{"compound": "AlCd₃Au₃As", "space_group": "Pmm2, orthorhombic", "method": "SevenNet-0 (machine-learned potential)", "average volume per atom [Å3/atom]": 19.7}
{"compound": "Mo₃TaTe₈", "system": "atomically thin sheet", "method": "PBEsol+SOC", "N(E) within ~0.2 eV of E_F [states/eV per atom]": 0.569}
{"compound": "NbS₂I₂", "system": "atomically thin sheet", "method": "PBEsol", "CBM effective mass [mₑ]": 0.78}
{"compound": "Co₃Ru", "space_group": "Pm-3m, cubic", "method": "PBE", "average volume per atom [Å3/atom]": 11.4}